Computed values

| compound | space group | system | functional | remark | result |
|---|---|---|---|---|---|
| Sc2MnNiO6 | P21/c | neutral Mn vacancy, 40-atom cell | r2SCAN0 | not the ground state | calculated largest energy gap near the Fermi level 1.716 eV; calculated HOMO-LUMO gap 1.716 eV; total spin magnetic moment of the cell 13 μB; maximum site-projected spin moment 2.923 μB |
| Ga<sub>2</sub>Al<sub>2</sub>As<sub>3</sub>Sb | No. 8 | - | revM06 | - | calculated largest energy gap near the Fermi level 2.341 eV; calculated HOMO-LUMO gap 2.341 eV |